Crystal; Case; Method; Remark; Result
vanadium solute at the Σ3[11̄0](111) symmetrical tilt grain boundary in body-centered cubic molybdenum; substituting for Mo 2.9 Å from the boundary plane, one solute atom per 0.69 nm²; DFT (r2SCAN); this method missed its lab check; segregation energy relative to a substitutional site in bulk Mo (negative = favorable segregation) 0.16 eV
gallium at the coincidence-lattice interface between the (001) faces of Mo and TiN; one solute atom per 0.79 nm², matched at 8:9 surface cells, rotated by 45°, TiN strained by -0.7% and -0.7%; RPBE; "not checked against measurements; an idealized interface, with no sites tried inside the TiN"; segregation energy at the most stable site, relative to a substitutional site in bulk Mo (negative = favorable segregation) -1.45 eV